Crystal & Space group & System & Functional & Remark & Result \\
\hline
Lu3HfPd4 & Cm & +0.8% uniaxial strain along [001] & DFT-PBEsol & - & DOS within ~0.2 eV of EF 0.572 states/eV per atom; strain-induced change in total energy 0.419 meV/atom; uniaxial tensile stress (negative in compression) 0.744 GPa \\
CSe2 & Cmce, No. 64 & - & DFT-r2SCAN & - & calculated minimum vertical band gap 2.723 eV \\
InAl3As4 & P-43m & +0.8% uniaxial strain along [001] & DD-r²SCANH & - & calculated minimum vertical band gap 2.275 eV \\
Sr3Ca3Pt3Ag2Au & C2, No. 5 & - & rVV10 & - & DOS within ~0.4 eV of EF 0.412 states/eV per atom \\
Na2CdGeSeS3 & Cm, No. 8 & - & vdW-DF3-opt1 & - & mean atomic volume 21.5 A^3/atom \\
Au & Fm-3m & +3% uniaxial strain along [001], other dimensions held & DFT-r2SCAN & - & nearest-neighbor distance averaged over all atoms 2.916 Å; distance from gold to the closest atom in its first coordination shell 2.916 Å; longest Au bond length in the first coordination shell 2.960 Å \\
Al3P2As & P3m1 & +2.25% biaxial strain in the (0001) plane & DFT-PBEsol & - & strain-induced change in total energy 11.39 meV/atom; average of the two in-plane principal stresses (tension taken as positive) 3.728 GPa \\
Cs2SiCl5I & I4mm, No. 107 & - & DFT-PBEsol & - & C13 7.23 GPa; C33 13.11 GPa; C44 6.92 GPa; Voigt-Reuss-Hill Poisson ratio ν_VRH 0.258; aggregate compressional wave velocity VP 2.310 km s⁻¹; vt (polycrystal) 1.319 km s⁻¹ \\
Ta8Au & I4/mmm & - & PET-OMat-S (machine-learned potential) & - & bulk modulus 193 GPa \\
MgSeO4 & I-4 & - & MACE-MPA-0+D3(BJ) (machine-learned potential) & - & arithmetic mean of the Voigt and Reuss shear moduli 3.52 GPa; Young's modulus (Voigt–Reuss–Hill average) 9.45 GPa; C11 24.50 GPa; C12 0.70 GPa; C13 7.84 GPa; C33 11.03 GPa \\
WCu5 & R32 & - & DFT-PBEsol & without LO-TO splitting & highest phonon wavenumber at q = 0 (without LO–TO splitting) 240 cm⁻¹ \\
half-Heusler TiNiGe & F-43m & - & GW (G0W0@PBE) & - & calculated minimum vertical band gap 2.028 eV \\
InGaZnO4 & R3m, No. 160 & -1.5% strain applied along the [1-100] axis & DFT-r2SCAN & - & mean atomic volume 11.6 A^3/atom \\
Ba5Ta4O15 & P-3m1, No. 164 & +1.6% strain applied along the [1-100] axis & DFT-HSE06 & without LO-TO splitting & highest phonon wavenumber at q = 0 (without LO–TO splitting) 874 cm⁻¹ \\
ordered CdS0.75Te0.25 & Amm2, No. 38 & - & PET-MAD-S 1.6 (machine-learned potential) & - & mean atomic volume 27.6 A^3/atom \\
TaTiGe2Si2 & C2 & on the lattice of ZrTiGe2Si2 & AM05 & - & DOS within ~0.2 eV of EF 0.343 states/eV per atom \\